Computed values

Formula & System & Functional & Remark & Harmonic wavenumber [cm-1] \\
\hline
OH-covered monoclinic HfO$_2$($\bar{1}$11) (2.3 terminal OH nm⁻², 2.3 bridging OH nm⁻²) & band of the bend of OH bonded to Hf and Ru (the higher in wavenumber of 2 such; one mode per cell) at the reacting site after the step O-H* + Ru(EtCp)(dmpd) → O-Ru(EtCp)* + Hdmpd (dmpd = 2,4-dimethylpentadienyl), A$_{cell}$ = 1.3 nm² & rev-vdW-DF2 & such values missed their lab check in r2SCAN+rVV10; the product may have lower forms & 791 \\